Simulation summary

Calculations on TmTa5B12 (space group P6/mmm) with r2SCAN with the coupling to phonons yield an electronic specific heat coefficient γ calculated with r2SCAN of 13.08 mJ/(mol K²).
Calculations on the (010) surface of La2MgO4 (space group Cmce) with r2SCAN meta-GGA yield a surface energy γ of 1.12 J/m2.
Calculations on Nb5BeZn2 (space group I4/mcm) (spin-orbit: if heavy) with isotropic Eliashberg theory in r2SCAN yield an isotropic Eliashberg Tc of 3.8 K.
With HSE06 hybrid DFT, we obtain for BaNiO3 (space group Pn-3) a calculated minimum direct band gap of 1.99 eV, a D_calc of 6.42 g cm⁻³ and an energy above the convex hull of competing phases of 345 meV per atom.
Calculations on La5Ir2B6 (space group R-3m) with r2SCAN meta-GGA yield a modulus of rigidity (G) of 58 GPa and a Young's modulus of 142 GPa.
Calculations on Li8InGa7Te16 (space group P2) with r2SCAN+rVV10 yield a D_calc of 4.70 g cm⁻³, an energy above the convex hull of competing phases of 21 meV per atom and an atomisation energy per atom of 3.10 eV per atom.
With HSE06 hybrid DFT, we obtain for Cs2Zn2(SO4)3 (space group P2_13, #198) a V/N of 14.1 Å³ per atom.
With Boltzmann equation in r2SCAN, with Ce's mass set to 91.2, we obtain for CePd6O8 (space group Fm-3m, #225) (temperature: 300, mass of: Ce, mass: 91.2) a coherence fraction κC/(κP + κC) at 300 K from r2SCAN BTE calculations with one element's mass modified of 0.84 %, a four-phonon contribution to the total scattering rate of heat-carrying phonons at 300 K with one element's mass modified (BTE, r2SCAN) of 4.5 %, a Λ50 at 300 K (phonon BTE, r2SCAN, mass of one element changed) of 189.0 nm, a κph,a (300 K, r2SCAN BTE, modified mass for one atomic species) of 34.78 W/mK, a κL along b at 300 K (r2SCAN, phonon BTE, modified mass for one element) of 34.78 W/mK and a lattice thermal conductivity along the c axis at 300 K (BTE, r2SCAN, one element's mass modified) of 34.78 W/mK.